ordered Ba0.5Ca0.5NbO3 (P4mm) by DFT (PBE) → cell parameter a 5.791 Å, unit-cell edge length c 4.075 Å, density ρ 5.580 g/cm³, ⟨dNN⟩ 2.167 Å, average distance between Ba and its 12 nearest neighbours 2.908 Å
ordered Ga0.75Al0.25As0.5P0.25Sb0.25 (Pm) by PET-OMAD-S (machine-learned potential) → isotropic shear modulus μ (Hill approximation) 34.48 GPa, modulus of elasticity (Hill average) 87.46 GPa, highest zone-center phonon frequency of the computed cell 387.9 cm-1, energy of mixing ΔE_mix (reference states: Ga3AlAs3Sb and Ga3AlP3Sb, both in space group R3m) 0.471 meV/atom